First-principles data

Compound, Theory, Remark, Result
NiSb2(010)/BaCu4S3(010), r2SCAN+rVV10 with HSE06 band edges, this method failed a lab check: a barrier's change between two metals on one substrate, electron barrier 0.378 eV; hole barrier 0.488 eV
Li2CeN2(0001)/SrY2O4(100), r2SCAN+rVV10, -, work of separation 1.39 J/m²; shortest distance across 1.82 Å; interface dipole 0.622 eV
Cmc21 K2Se3(010) on R-3m NaHoS2(10-14), r2SCAN+rVV10, -, work of separation 0.480 J/m²; shortest distance across 3.01 Å; interface dipole -1.22 eV
Fm-3m Pd(100) on Pn-3m Cu2O(110), r2SCAN+rVV10 with HSE06 band edges, this method failed a lab check: a barrier's change between two metals on one substrate, electron barrier 1.10 eV; hole barrier 0.850 eV
Cu(111)/Cu2MgSiSe4(010), r2SCAN+rVV10 with HSE06 band edges, this method failed a lab check: a barrier's change between two metals on one substrate, electron barrier 0.837 eV; hole barrier 1.28 eV
I41/amd Sn(110) on R-3m NaScO2(0001), r2SCAN+rVV10, this method failed a lab check: work of separation, work of separation 0.377 J/m²
Al3Sn gate on HfO2, r²SCAN, a learned potential made the glass; this method failed a lab check: effective work function on HfO₂, effective work function 3.62 eV
ScSe(100)/TaVO5(100), r2SCAN+rVV10, this method failed a lab check: work of separation, work of separation 0.723 J/m²